When TiAsTe4 [C2/m] is calculated with r²SCAN+rVV10, the exfoliation energy per unit area is 22.3 meV Å⁻², the per-atom exfoliation energy is 101 meV atom⁻¹, the N(E_F) of the monolayer is 0.35 per eV per atom, the monolayer WF is 5.29 eV and the geometric thickness of one layer (without vdW radii) is 3.36 Å.
We ran r²SCAN+rVV10 on C4H6CuN8 [P21/c, no. 14] and found that its exfoliation energy per unit area is 16.6 meV Å⁻², its per-atom exfoliation energy is 28 meV atom⁻¹, its monolayer IP is 5.80 eV and its depth of the monolayer conduction band minimum below the vacuum level is 3.85 eV.
We ran r²SCAN+rVV10 on SbTeCl [P3m1] and found that its exfoliation energy per unit area is 18.5 meV Å⁻², its per-atom exfoliation energy is 92 meV atom⁻¹, its work function difference ΔΦ between the two faces of the monolayer is 1.24 eV and its geometric thickness of one layer (without vdW radii) is 3.32 Å.
When Mn2GeI6 [P-31m] is calculated with r²SCAN+U+rVV10, the exfoliation energy per unit area is 13.0 meV Å⁻², the per-atom exfoliation energy is 66 meV atom⁻¹ and the monolayer IP is 6.12 eV.